Computed values

OsAl (space group Pm-3m), Ga migration by the vacancy mechanism, on Al's site, paired with a vacancy of Al, rich limits set by the pure elements or spontaneous vacancies, ignoring other compounds by r2SCAN (remark: this method missed its lab check; an upper bound; diffusion in real samples may be far faster) -> activation energy of diffusion with equilibrium vacancies (Os-rich) 6.07 eV, activation energy of diffusion with equilibrium vacancies (Al-rich) 6.96 eV
ruthenium monosilicide (RuSi) (space group Pm3̄m, #221), rhenium diffusion by exchange with a vacancy, substitutional on the Si site, paired with a Si vacancy, chemical potentials limited by the elemental phases or spontaneous vacancy formation, competing compounds neglected by r2SCAN (remark: this method missed its lab check; may not be converged with the cell's size; diffusion in real samples may be far faster) -> activation energy of diffusion with equilibrium vacancies (Ru-rich) 2.26 eV, activation energy of diffusion with equilibrium vacancies (Si-rich) 2.53 eV